Simulation summary

| Formula | Symmetry | System | Method | Result |
|---|---|---|---|---|
| PbZnSSe | R3m, #160 | at 2 GPa | r2SCAN+rVV10 | atomic volume 26.0 A^3/atom |
| WTa3S7Te | Pm, #6 | - | r2SCAN+rVV10 | formation energy -1.07 eV per atom |